Simulation summary

α-cristobalite SiO₂(101) with 4.9 Q3 silanols per nm², etch step (*O)3SiF + CH2F2(g) → (*O)2SiF2 + *OCH2F (CH2F2 breaking the Si-O back bond), simulation cell with a 1.63 nm² cross-section parallel to the surface; r2SCAN+rVV10 (remark: this method missed its lab check on barriers); activation barrier relative to the adsorbed state: 2.62 eV; apparent activation barrier relative to the separated reactants: 2.23 eV; E_a,rev: 2.05 eV
reactant complex of the gas-phase protolysis Rh(cod)Cp + HCOOH → Rh(HCOO)(cod) + CpH, singlet; cod: 1,5-cyclooctadiene; r2SCAN-D4//ωB97X-D3(BJ) (remark: not checked against measurements); enthalpy relative to the separated reactants at 298 K: -34.2 kJ/mol